- cobalt (No. 225), S at a vacancy trap site, ferromagnetic state, vacancies in thermal equilibrium, H2S and H2 partial pressures both 1 bar, provided no compound forms: RPBE (remark: not checked against measurements; it has a very soft mode at the vacancy, so its vibrations are rough) log10 of the equilibrium concentration of dissolved S in atoms per host atom at 100 °C -16.4, log10 of the equilibrium concentration of dissolved S in atoms per host atom at 400 °C -9.2, log10 of the equilibrium concentration of dissolved S in atoms per host atom at 800 °C -5.7
- α-alumina, nearest-neighbor N_O–Cu_i pair, charge +2, spin 1, about C1 symmetry, nucleus: O with 4 Al at 1.86 to 1.99 Å, 4.59 Å from the atom with the most spin: PBEsol on HSE06 geometries a_iso(¹⁷O) -3.64 MHz, anisotropic ¹⁷O hyperfine coupling constant b (A∥ = a + 2b) -2.17 MHz, oxygen-17 quadrupole coupling constant (QCC) 2.23 MHz, Voronoi spin population of the atom 0.026 electrons
- interstitial C near the interface between nitrided SiO2 and the polar faces of 4H-SiC, 5.6 Å into the amorphous SiO2 from interface 1, the Si face, (0001), of 4H-SiC against nitrided SiO2, bonded to 1 O + 1 Si at charge +2, bonded to 1 O + 2 Si at charge -1: HISS (remark: one site in one model; includes a wider rearrangement of the stack; not converged with the cell's size; the same calculation in HSE06 missed its lab check) U_eff (q = +1) 0.15 eV
- SiO2/Si(001), O atom (bonded to 1 Si at 1.59 Å and 1 Sb at 1.92 Å with an angle of 170°; bonded to the added Sb; 3.8 Å into the amorphous SiO2 from the interface) at a Si dangling bond (backed by three O) with Sb in place of the Si (charge 0; 3.0 Å into the amorphous SiO2 from the interface) in a stack: hybrid DFT (HSE06) (remark: one small model of the interface) ground-state O partial charge from intrinsic atomic orbitals -0.94 e
- the reaction RuO4* → RuO3* + O* on Ru/Si-terminated CsCl-type RuSi(110) precovered with 16.5 Ru per nm², 0.97 nm² cell: harmonic transition-state theory on RPBE//rev-vdW-DF2 (remark: the surface itself rearranges; it may split as it lands; the program warned about an electronic state; may be too fast, as any rise to the separated fragments isn't counted) log10 k_fwd (s⁻¹) at 200 °C 12.3, log10 k_fwd (s⁻¹) at 300 °C 12.4, log10 k_fwd (s⁻¹) at 400 °C 12.5
- the aqueous reaction H2O2 + Si(OH)3(OSiH3) → H2O + Si(OH)2(OOH)(OSiH3), undissociated molecules at 1 mol/L in pure water, no explicit solvent: LC-ωPBE-D3(BJ)/SMD//B3LYP-D4 (remark: checked against only a few measurements) ΔG at 25 °C 27.2 kJ/mol
- AlN(10-10):NH2,H (NH2 on each top Al, H on each top N), recoil ejection of Al(NH2) from the surface, outward momentum normal to the surface imparted to the entire Al(NH2) moiety, attached via 3 Al–N bonds with its Al lying 2.49 Å beneath the topmost atom, 0.93 nm² simulation cell, 0 K: PBEsol on r2SCAN geometries (remark: not checked against measurements) E_removal (neutral Al(NH2) to infinite separation, unrelaxed) 9.54 eV
- reaction Ru(EtCp)(dmpd)* → Ru(CH3C(CH)CHC(CH2)CH3)(EtCp)* + H* on Ru(0001) precovered with 7.5 CO per nm², 1.59 nm² cell, dmpd: 2,4-dimethylpentadienyl: r2SCAN+rVV10//rev-vdW-DF2 (remark: the same calculation in rev-vdW-DF2 missed its lab check on clean surfaces' barriers) ETS − EIS, with the adsorbed reactant as initial state 0.53 eV, change in apparent activation energy relative to the clean surface, both measured from the gas phase -0.15 eV
- gaseous Co2(CO)8, name: dicobalt octacarbonyl: ωB97M-V//ωB97X-D3(BJ) (remark: spin-contaminated) proportion of Co 3d character in the extra electron's orbital in the optimised anion structure 62 %, proportion of C 2s character in the extra electron's orbital in the optimised anion structure 17 %, proportion of C 2p character in the extra electron's orbital in the optimised anion structure 12 %, proportion of O 2p character in the extra electron's orbital in the optimised anion structure 6 %, rms radius of the added electron's orbital at the anion equilibrium geometry 1.7 Å
- gas-to-solid reaction forming one TiSi2(s) from TiI4(g) and 4 SiH3Cl(g), with 2 SiCl2(g), 6 H2(g) and 2 I2(g) as by-products: optB88-vdW//rev-vdW-DF2 (remark: this method missed its lab check, putting depositions too far uphill) ΔE_rxn (electronic) 5.61 eV, reaction Gibbs energy at 200 °C with all gaseous species at partial pressures of 1 bar 2.60 eV, reaction Gibbs energy at 300 °C with all gaseous species at partial pressures of 1 bar 2.04 eV, reaction Gibbs energy at 400 °C with all gaseous species at partial pressures of 1 bar 1.48 eV
- silicon, point defect Pd_Si: G0W0@r2SCAN + r2SCAN relaxation energies (remark: less sure for a partly filled d or f shell; a charge may not be stable; not converged with the cell's size; not checked against measurements) (+1/+2) defect level above the top of the valence band -0.03 eV [measured: Si (Fd-3m): defect level above the valence band 0.08 eV (for Pd, double donor, substitutional)]
- In/Rh(100) (single adatom): DFT-PBEsol (remark: the same calculation in r2SCAN+rVV10 missed its lab check on metal adatoms) adatom adsorption energy, E_ads = E(slab+atom) − E(slab) − E(atom) -4.235 eV
- CH4 adsorbate on a clean IrO2(110) substrate, molecular adsorption, coverage 0.83 nm⁻²: r2SCAN+rVV10 (remark: the thin slab distorts) adsorbate net charge from Bader analysis 0.15 e, work function change upon adsorption -0.43 eV
- bixbyite indium oxide (No. 206), point defect Ir_In, charge +2, spin 1, on the In site with 6 O at a mean 2.18 Å, about Ci symmetry, nucleus: In with 6 O at 2.10 to 2.37 Å, 3.37 Å from the atom with the most spin, mean of 2 alike: r2SCAN on HSE06 geometries (remark: the isotropic part lacks core polarization) Fermi contact hyperfine parameter a of ¹¹⁵In 51.7 MHz, anisotropic ¹¹⁵In hyperfine interaction constant b (A∥ = a + 2b) 4.03 MHz
- bare Pt(111) surface, surface Pt atom (bonded to 9 Pt, and to C of the adsorbate; 0.2 Å above the adsorbate-free surface's top heavy atom) beside the adsorbed product of the step InMe3 → InMe2* + Me*, areal coverage of 0.94 per square nanometer: PBEsol ΔSCF on r2SCAN+rVV10 geometries (remark: its lab check passed, but had no case like this; the program warned about the relaxation's electronic state; the product may have lower forms) Pt 4f7/2 BE (vs. EF, one-point calibration to experiment) 71.41 eV, binding energy offset of the platinum 4f7/2 photoemission peak from the substrate's own peak 0.35 eV
- InAs (space group F-43m) doped with 5.6×10²⁰ cm⁻³ P occupying 3.12% of the As sublattice, r2SCAN+rVV10 cell dimensions of the dopant-free crystal, periodic dopants in the neutral charge state, local point group -43m: DFT (r2SCAN) (remark: not checked against measurements) interatomic distance from P averaged over its first nearest neighbors (1NN) 2.571 Å, off-site displacement of the phosphorus atom 0.00 Å, mean nearest-neighbour distance at the substitution site in the pristine host 2.634 Å
- luzonite Ga0.75Al0.25As, point defect Cu_i, alloy with an ordered atomic arrangement: hybrid DFT (HSE06) (remark: a lower state may be missing; the guest may have taken a host atom's site; a charge may not be stable; a further charge may be stable; this method missed its lab check) lower end of the stable charge-state range -1 e
- amorphous multicomponent oxide with In, Ga and Zn cations in a mole ratio of 5:1:6, O atom (bonded to 2 In, 1 Ga and 1 Zn; to 3 In and 1 Zn without the defect; 2.38 Å from the defect) at an O vacancy holding two H (charge +2; as one H on metal and a hydroxyl; the missing O was bonded to 2 In and 1 Ga; nearest metals Ga at 1.8 Å, In at 2.3 Å, In at 2.4 Å, Zn at 3.4 Å and Zn at 3.7 Å): DFT (r2SCAN) (remark: not checked against measurements; a learned potential made the glass; without the cell's charged background, about 0.2 eV higher per unit of positive charge; with the core hole its sign may differ) initial-state O 1s core-level binding energy shift relative to the O average in the defect-free film 0.46 eV, O 1s binding energy shift without final-state effects, relative to the same atom in the absence of the defect 0.43 eV
- zinc oxide, point defect Ce_Zn, N_defect = 1e20 cm^-3, charge state +2, free-carrier scattering omitted: PBEsol (partly with r2SCAN force constants) + T-matrix and Boltzmann transport (remark: the same calculation in r2SCAN missed its lab check on dopants that give free carriers; the defect's scattering is probably a little low) in-plane (⊥ c) lattice thermal conductivity at 300 K 21.5 W/mK, lattice thermal conductivity along the c axis at 300 K 22.5 W/mK
- gaseous SiCl(NCO), name: chloro(isocyanato)silicon: binary-encounter-Bethe (BEB) theory on G0W0 levels//ωB97X-D3(BJ) (remark: this method missed its lab check) σ_max (total electron-impact ionization) 11.0 Å²
- Nb4N3 (No. 139), F bound to the Nb vacancy, energetically preferred Nb site, 5 Nb and 12 N around F, vacancy creation energy counted, F supplied by F2 gas, removed Nb transferred to its elemental reservoir: PBEsol on rescaled r2SCAN geometries (remark: not checked against measurements) solution energy without ZPE correction -0.70 eV, solution energy E_sol with r²SCAN ZPE -0.69 eV
- Sn(CH3)4 + GeH4 → SnH(CH3)3 + GeH3CH3 (gas-phase ligand exchange): transition-state theory with Eckart tunneling on ωB97M-V//ωB97X-D3(BJ) (remark: not checked against measurements) log₁₀ reaction probability per collision (100 °C, high-pressure limit) -43.4, log₁₀ reaction probability per collision (200 °C, high-pressure limit) -34.9, log₁₀ reaction probability per collision (300 °C, high-pressure limit) -29.4, log₁₀ reaction probability per collision (400 °C, high-pressure limit) -25.5
- magnesium oxide, point defect Tc_Mg, charge 0, spin 1/2, about D4h symmetry, nucleus: Tc with 6 O at 2.15 to 2.21 Å, part of the defect and with the most spin: PBEsol on HSE06 geometries (remark: not checked against measurements) e²qQ/h of ⁹⁹Tc 45.2 MHz
- Mo (Im-3m), Al-H pair (Al on Mo's site and interstitial H), 108-site supercell, 1.81 Å apart, sharing 2 host neighbours, H beside 3 Mo: PBEsol on rescaled r2SCAN geometries (remark: not checked against measurements) binding energy of the complex (positive if association is favoured) 0.039 eV
- gaseous Zn(OMe)2, name: dimethoxozinc: binary-encounter-Bethe (BEB) theory on G0W0 levels//ωB97X-D3(BJ) (remark: not checked against measurements) electron energy at the ionization cross section maximum 90 eV
- reaction SiF2N(CH3)2* → SiFN(CH3)2* + F* on Si-terminated ZrSi2(021) (axes c < a < b): rev-vdW-DF2 (remark: not checked against measurements) ΔE_rxn (species adsorbed separately) 0.05 eV
- F/HfN(100) with 19.6 F atoms nm⁻² adsorbed on the originally clean surface, removal of one surface atom as NF3(g), periodic surface cell, 0.81 nm² in area: r2SCAN+rVV10 (remark: not checked against measurements; a rebuilt layer, which a real surface needn't reach; an upper bound; the slab may be too thin) removal energy at the easiest site found, with any ligands taken from the surface 17.47 eV
- α-cristobalite SiO2(101) slab terminated by 4.9 single Si–OH groups per nm² of surface, etch step (*NH)SiF2(CH3) + HF(g) + NH3(g) → *NH2 + NH3(g) + SiF3(CH3)(g) (HF breaking the last Si-N back bond, with NH3 as the proton's relay), simulation box with 1.63 nm² in-plane area: rev-vdW-DF2//r2SCAN+rVV10 (remark: not checked against measurements) E(separated products) − E(separated reactants) -0.41 eV, reaction energy from separated reactants to separated products at the most favorable site found -0.64 eV, reaction energy ΔEr (free reactants to adsorbed products, desorption excluded) -1.12 eV
- amorphous multicomponent oxide with In, Ga and Zn cations in a mole ratio of 2:1:2, O atom (bonded to 1 In and 3 Zn; 2.86 Å from the defect) at an O vacancy holding one H (charge -1; as H on metal; the missing O was bonded to 1 In, 1 Ga and 1 Zn; nearest metals Ga at 1.8 Å, Zn at 1.9 Å, Zn at 2.5 Å, In at 2.7 Å and Ga at 3.6 Å): LAK on r2SCAN geometries (remark: such values missed their lab check; a learned potential made the glass; it may ionize in a larger cell; metals trap two of the electrons, and in HSE06 such forms are almost never as stable as charge +1) ¹⁷O quadrupole coupling constant (C_Q) -1.38 MHz
- amorphous multicomponent oxide with In, Ga and Zn cations in a mole ratio of 4:1:1, In atom (bonded to 5 O; 3.19 Å from the defect) at an O vacancy holding two H (charge +2; as one H on metal and a hydroxyl; the missing O was bonded to 3 In; nearest metals In at 2.1 Å, In at 2.1 Å, In at 2.2 Å, In at 3.0 Å and In at 3.5 Å): DFT (r2SCAN) (remark: such values missed their lab check, which had only other elements; a learned potential made the glass; the structure isn't a minimum in HSE06) QCC C_Q for In-115 243 MHz, electric field gradient asymmetry parameter 0.59
- Al(CH3CH(CH2)CH3)F adsorbed on Al/Ru-terminated RuAl(110): rev-vdW-DF2 (remark: this method missed its lab check) ΔEf [Al(s), CH4(g), HF(g), H2(g) reference] -0.60 eV
- one scandium adatom on unsupported graphene with a 555–777 reconstructed divacancy, as adsorbed: r2SCAN+rVV10 Bader charge of Sc 1.56 e, Sc magnetic moment (Hirshfeld) 0.35 Bohr magnetons, total magnetic moment 1 Bohr magnetons, shortest Sc-C distance 2.26 Å